Simulation summary

Calculations on the reaction HfCl4 → HfCl3* + Cl* at a full inhibitor layer of benzenethiol (bound by PhSH → C6H5* + S* + ½ H2; 1.9 per nm²) on bare Ru(0001) (1.57 nm² cell, gas at 10 Pa) with transition-state theory on r²SCAN+rVV10 (remark: not checked against measurements; a higher saddle may lie on the way; from a constrained structure, not a true saddle; the inhibitors move aside, over an unknown barrier; with estimated vibrations) yield an Arrhenius activation energy of the reaction from the adsorbed state at 250 °C of 0.64 eV, a log10 of the attempt frequency for reaction from the adsorbed state in s⁻¹ at 250 °C of 13.1, a log10 of the forward rate constant from the adsorbed state (s⁻¹) at 250 °C of 7.0, a decadic logarithm of the reverse reaction rate constant, k in s⁻¹, at 250 °C of 7.2 and a log10 of forward reaction events per site per second at 250 °C, disregarding the reverse reaction of 0.4.
Calculations on hydrogen interstitial in a-Ga2O3 (model 1 (180 atoms/cell)) with HSE06 (relaxed in HSE06) (remark: a learned potential made the glass; the activation energy is too high, to judge by measurements) yield a minimax barrier for long-range diffusion starting at the lowest-energy site, charge state +1 of 1.48 eV.
With RPBE//rev-vdW-DF2, we obtain for the reaction SiCl* → Cl* + Si* on Si-terminated hexagonal MoSi2(10-11) (remark: not checked against measurements) a surface reaction energy ΔE, each adsorbate in its own cell of 0.00 eV.
With r²SCAN+rVV10, we obtain for m-phase ZrO2 (P21/c) containing yttrium at 6.25% and niobium at 6.25% of all cations (film constrained in plane to the (001) net of the polar phase, biaxially strained by +2%, own lowest-energy orientation, alloy modeled by one Zr28Y2Nb2O64 SQS) an average Bader charge of Y of 2.24 e, an average Bader charge of Zr of 2.68 e, an average Bader charge of Nb of 2.88 e and an average Bader charge of O of -1.33 e.
Calculations on Mo on Ir's site at the intrinsic stacking fault on (111) in Ir (space group Fm-3m) with RPBE on r²SCAN geometries (remark: not checked against measurements) yield an E_seg at the site nearest the fault plane, negative for binding of -0.243 eV.
With transition-state theory on rev-vdW-DF2//r²SCAN+rVV10, we obtain for the reaction Hf(NMe2)4 → C8H23HfN4* + H* (by C-H scission; Hf(NMe2)4 = tetrakis(dimethylamido)hafnium) at a full inhibitor layer of thiophene (bound by thiophene → C4H3S* + ½ H2; 4.7 per nm²), less one molecule per cell, on clean Cu(111) (1.48 nm² surface unit cell, gas-phase pressure of 10 Pa) (remark: not checked against measurements; a product has no bond to the surface, and might desorb; assumes that the H is carried off; with estimated vibrations) a log10 of the net rate per site in s⁻¹ at 150 °C, for this reaction in the absence of competing ones of -12.8, a log10 of the net rate per site in s⁻¹ at 250 °C, for this reaction in the absence of competing ones of -11.4 and a log10 of the net rate per site in s⁻¹ at 350 °C, for this reaction in the absence of competing ones of -10.4.
Calculations on the gas-phase reaction Si(OiPr)4 → Si(OiPr)3 + OiPr with a collision-limit estimate on ωB97M-V//PBE0-D3(BJ) (remark: not checked against measurements) yield an upper-bound log10 k(p→∞) at 200 °C, with k in s⁻¹ of -38.0, an upper-bound log10 k(p→∞) at 300 °C, with k in s⁻¹ of -27.6 and an upper-bound log10 k(p→∞) at 400 °C, with k in s⁻¹ of -20.3.
Calculations on Nb3S4 (space group P6_3/m) with r2SCAN yield a lattice parameter along the a axis of 9.649 Å and a lattice parameter c of 3.386 Å. In the lab, Nb3S4 (P63/m) shows a = 9.581, c = 3.375 Å (hexagonal).
Calculations on an O atom (neighbours Ga at 1.84 Å (which has 4 O), Ga at 1.89 Å (4 O), In at 2.17 Å (5 O); 2.66 Å from the defect) at an O vacancy (charge 0; the missing O was bonded to 3 Ga; nearest metals Ga at 1.6 Å, Ga at 1.6 Å, Ga at 2.4 Å, Ga at 3.2 Å and Zn at 3.4 Å) in amorphous indium gallium zinc oxide with an atomic ratio of In:Ga:Zn = 1:2:1 with r²SCAN with half a core hole (remark: such values missed their lab check; a learned potential made the glass) yield a defect-induced shift of the same atom's O K-edge onset of -0.17 eV and an O K-edge absorption centroid shift relative to the same atom without the defect of 0.01 eV.
With r²SCAN-D4//ωB97X-D3(BJ), we obtain for dissociative ionization of gaseous VOCl3 into VOCl2 + Cl⁺ + 2 e⁻ by electron impact (remark: not checked against measurements) a 0 K thermochemical limit for the reaction of 16.71 eV.
With RPBE ΔSCF on r²SCAN+rVV10 geometries, we obtain for an O atom (in CO; bonded to C) of reacted tricarbonyl(2,3-dimethylbutadiene)ruthenium (split into C8H10O2Ru (on Mo and O) and CO (on Mo)) on 0.5 ML O(3-fold hollow)/Mo(110)-(2×1) (at a coverage of 0.89/nm²) (remark: its lab check passed, but had no case like this; other products may be lower) a binding energy of the O 1s photoemission line (zero at the Fermi level, calibrated using one measured line) of 531.32 eV.
With r²SCAN+rVV10, we obtain for SiMe2(NMe2)2 adsorbed on fluorinated monoclinic HfO2(001), with 7.6 bridging F per nm² (undissociated, 0.95 molecules/nm²) (remark: not checked against measurements; one of several forms of this termination; the surface is metastable, as it has a lower form) an adsorption energy, negative when adsorption is favourable of -1.36 eV.